Calculated properties

We ran DFT (r2SCAN) on Zr2AgZn (P4/mmm) and found that its resistivity times mean free path along worst axis is 16.1 ×10⁻¹⁶ Ω m². When cubic Be4B6O12Se (I-43m, no. 217) is calculated with hybrid DFT (HSE06), the calculated band gap is 8.49 eV. When tetragonal CoZn3 (I4/mmm, no. 139) is calculated with DFT (r2SCAN), the resistivity times mean free path along worst axis is 68.2 ×10⁻¹⁶ Ω m². We ran r²SCAN+U on monoclinic BaCuFeF7 (Cc, no. 9) and found that its quadrupole coupling size (Cu) is 144 MHz, its highest NQR line (Cu) is 73.1 MHz, its field gradient Vzz (Fe) is -2.15 ×10²¹ V/m² and its field gradient's asymmetry (Fe) is 0.43. When monoclinic La4SiPSe2 (P2/m, no. 10) is calculated with r²SCAN+rVV10, the interband ε2 (3 eV) is 7.5 and the interband ε2 (5 eV) is 7.4. When orthorhombic WPt (Pmma, no. 51) is calculated with DFT (r2SCAN), the absorption of a small sphere in water (400 to 700 nm) is 9.1 μm²/μm³ and the absorption of a small sphere in water (700 to 1350 nm) is 3.9 μm²/μm³. We ran DFT (r2SCAN) on orthorhombic Ce3Ni2Sn7 (Cmmm, no. 65) and found that its net moment is 0.07 μB/atom. We ran DFT (r2SCAN) on trigonal Sr2LaF7 (P3m1, no. 156) and found that its calculated least direct gap is 6.44 eV. When rhombohedral Ba4In3 (R-3, no. 148) is calculated with DFT (r2SCAN), the bulk modulus is 22 GPa. When Mg3Ag2In (P4/mmm) is calculated with DFT (r2SCAN), the field gradient Vzz (Ag) is 1.68 ×10²¹ V/m², the field gradient's asymmetry (Ag) is 0.00, the field gradient Vzz (In) is -1.73 ×10²¹ V/m², the field gradient's asymmetry (In) is 0.00, the quadrupole coupling size (In) is 32.2 MHz and the highest NQR line (In) is 5.37 MHz. We ran DFT (r2SCAN) on Sc2IrCu (Fm-3m) and found that its calculated band gap with spin-orbit coupling is 0.00 eV. We ran DFT (r2SCAN) on monoclinic KSeO2F (P21/m, no. 11) and found that its electrons per atom (filled shells, F 2p) is 5.6 and its band centre from the valence band top (filled shells, F 2p) is -3.71 eV. When monoclinic Ba3SrAu (Cm, no. 8) is calculated with DFT (r2SCAN), the volume is 51.0 Å³/atom. We ran DFT (r2SCAN) on orthorhombic Ni6Pt5Cu (Immm, no. 71) and found that its site moments (Cu) is 0.05 μB. We ran DFT (r2SCAN) on orthorhombic V3Mn4Ga (Pmmm, no. 47) and found that its elastic constant (C11) is 167 GPa, its elastic constant (C12) is 52.3 GPa, its elastic constant (C13) is 54.4 GPa, its elastic constant (C22) is 212 GPa, its elastic constant (C23) is 13.2 GPa and its elastic constant (C33) is 214 GPa. We ran DFT (r2SCAN) on tetragonal SrCaF5 (P4/mmm, no. 123) and found that its mean Bader charge (Sr) is 1.74 e, its mean Bader charge (Ca) is 1.70 e and its mean Bader charge (F) is -0.69 e. When orthorhombic YBr2F (Immm, no. 71) is calculated with r²SCAN+rVV10, the nearest neighbours (Y–F) is 2.15 Å and the nearest neighbours (Y–Br) is 2.81 Å. We ran r²SCAN+U+rVV10 on trigonal RbNiIrCl6 (P312, no. 149) and found that its mean Bader charge (Rb) is 0.89 e, its mean Bader charge (Ni) is 1.17 e, its mean Bader charge (Ir) is 1.07 e and its mean Bader charge (Cl) is -0.52 e. When YNi4Pd (F-43m) is calculated with DFT (r2SCAN), the states at the Fermi level is 0.96 per eV per atom. We ran r²SCAN+rVV10 on tetragonal Rb2NbCl6 (I4/mmm, no. 139) and found that its mean spins with what they induce (Nb) is 1 μB. We ran DFT (r2SCAN) on Ca2Pd3Al9 (C2/c) and found that its volume is 17.1 Å³/atom. We ran DFT (r2SCAN) on Sc6SbP2Se3 (C2/m) and found that its states at Fermi level with spin-orbit coupling is 0.37 per eV per atom. When tetragonal CuFeAtO6 (P42nm, no. 102) is calculated with r²SCAN+U, the net moment is 0.00 μB/atom. When K3Ce3PuO8 (R-3m) is calculated with hybrid DFT (HSE06), the calculated band gap is 1.97 eV.